Calculated properties

Within r2SCAN, Ca2La4Mn2ON in I4/mmm is found to have a ρ of 5.051 g/cc, an average nearest-neighbor distance ⟨d_NN⟩ of 2.658 Å, an a of 7.279 Å, a length of lattice vector c of 9.627 Å and a mean Mn-site bond distance (CN = 12) of 3.563 Å.